DFT results

Within LDA, a ThCr2Si2-type BaCo2As2(101) slab (7.6-Å-thick slab) is found to have a net moment of 0.00 μB/atom. The point defect O_N in rock-salt HfN in Fm-3m, #225 (substituted fraction x = 1/16) was studied in GGA-PBE, where its lattice constant a equals 4.552 Å, its mean distance from the doped site to its 6 nearest neighbours equals 2.377 Å and its change in volume per atom equals 0.289 %. Fe6Co5Ni in Cmmm, #65 was studied in r²SCAN, where its net moment equals 2.34 μB/atom. Within GGA-PBEsol, In4GaPAs4 in I-4m2, #119 is found to have an energy of formation of -0.21 eV/atom. Within GGA-PBE, a MnCo2Pd(110) slab in P4mm, #99 (7.8-Å-thick slab) is found to have a net moment of 1.94 μB/atom. MgHg4Te5 in I-4m2, #119 was studied in PET-MAD-S 1.6 (machine-learned potential), where its energy of formation equals -0.39 eV/atom. pyrite-type RuSe2 was studied in r²SCAN, where its highest zone-centre vibration of the computed cell equals 276.3 cm⁻¹. Within AM05, NiPd3AgCuIn2 in Pm (remark: doubtful: it includes the strain energy of another functional's geometry) is found to have an energy of mixing from Ni4AgCuIn2 and Pd4AgCuIn2 in the Pm structure of 11.78 meV/atom.